Calculated properties

When a carbon–carbon defect pair (C_{O}–C_{O}) in m-HfO2 (charge -2, on the O site with 4 Hf at 2.14 to 2.25 Å and the O site with 3 Hf at 2.04 to 2.14 Å, atom: Hf with 5 O at 2.03 to 2.48 Å and 2 C at 2.11 to 2.17 Å, 2.1 Å from the defect) is calculated with r2SCAN, the QTAIM atomic charge of Hf in the ground state is 2.37 e and the change in Hf Bader charge relative to the perfect crystal is -0.28 e.